Computed values

A Si atom (in Br2Si; bonded to 2 Br, and to 2 Ir of the surface) of reacted SiBr4 (split into Br2Si (on Ir) and 2 × Br (on Ir)) on clean Ir(111) surface (coverage 0.98 per nm²) was studied in r²SCAN+rVV10 (remark: other products may be lower), where its smallest bonded Si–Br distance equals 2.21 angstrom, its longest Si–Br bond length equals 2.37 angstrom, its shortest Si–Ir_surf bond distance equals 2.29 angstrom, its maximum Si–Ir bond distance to the substrate equals 2.30 angstrom and its z coordinate relative to the highest non-hydrogen atom of the slab without adsorbate equals 1.9 angstrom.